Calculated properties

| Crystal | Symmetry | Method | Mean interband ε2 from 800 to 2500 nm |
|---|---|---|---|
| CuAg₂Au | P4/nmm, No. 129 | r2SCAN | 21 |
| BaRuAl4 | Pmma | r2SCAN | 23 |
| Ca₂Rh₅AgB₂ | P4/mbm, No. 127 | r2SCAN | 28 |
| ordered ScCd₀.₂Zn₀.₈ | P4/mmm, No. 123 | r2SCAN | 13 |
| Ca2NiAl4Sn2 | I4/mmm | r2SCAN | 15 |
| NiAgAu₂ | P4/mmm, No. 123 | r2SCAN | 59 |
| Zr3Ni2AuZn3 | P-62m | r2SCAN | 31 |
| Ca₄PdGe₃ | Pmm2, No. 25 | r2SCAN | 14 |